* 1T-TiS2, antimony substituting for sulfur (SbS), site fraction 1/18: DFT (r2SCAN) (remark: doubtful: it includes the strain energy of another functional's geometry) substitution energy E_sub 2.44 eV
* Ba2SnTe3 in P-1, triclinic, phosphorus substituting for tellurium (PTe) (5-fold site), site fraction 1/18: DFT (r2SCAN) (remark: doubtful: the cells may differ in a second way, such as a distortion that only some of them made, so their differences needn't come from the stated change) substitution energy E_sub 1.95 eV
* CoAlGe in P4/nmm, tetragonal, tin substituting for germanium (SnGe), site fraction 1/8: SevenNet-0 (machine-learned potential) substitution energy E_sub 0.35 eV
* LaIr2SnGe in Cmme, orthorhombic, cobalt substituting for iridium (CoIr) (5-fold site), site fraction 1/12: DFT-PBEsol substitution energy E_sub 0.46 eV
* Sr2InSn in P2_1/m, monoclinic, lanthanum substituting for strontium (LaSr) (next to 4 In and 3 Sn), site fraction 1/16: DFT (r2SCAN) substitution energy E_sub -0.25 eV
* φ-Mn3Al10, silicon substituting for aluminum (SiAl) (13-fold site), site fraction 1/20: MACE-MPA-0 (machine-learned potential) substitution energy E_sub 0.32 eV
* V3Mo in Fm-3m, cubic, tungsten substituting for molybdenum (W_{Mo}), site fraction 1/8: hybrid DFT (HSE06) substitution energy E_sub 0.09 eV
* HfPdSi in Pnma, orthorhombic, niobium substituting for hafnium (NbHf), site fraction 1/8: GAM substitution energy E_sub 0.56 eV
* ScW2Al4 in I4/mmm, In substituting for Al, 1 in 16: DFT-PBEsol substitution energy E_sub 0.98 eV
* chalcopyrite MgSiAs2, antimony substituting for magnesium (SbMg), site fraction 1/16: DFT (r2SCAN) substitution energy E_sub 3.48 eV
* Hf2IrNi3Si4 in P-4m2, tetragonal, vanadium substituting for hafnium, site fraction 1/8: PET-OMat-S (machine-learned potential) substitution energy E_sub 2.06 eV
* Mg2Zn6S7Se in Cm, Cu substituting for Zn (site 1 of 6), 1 in 12: DFT-PBEsol substitution energy E_sub 1.71 eV